First-principles data

Calculations on MoNbZr$_2$C$_4$ in R3m, No. 160 with optB88-vdW yield a volume of 11.9 Å³/atom.